* NaSrPtAs (space group Pnma): DFT-PBE mass density 6.73 g/cm3, energy above the convex hull of competing phases 37 meV per atom, cohesive energy E_c 3.57 eV atom⁻¹, electronic density of states at the Fermi level N(E_F) 0.15 per eV per atom
* monoclinic indium(II) selenide (space group C2/m): DFT-HSE06 calculated band-gap energy 1.23 eV [measured: InSe (phase not stated): band gap 1.26 eV (bulk)]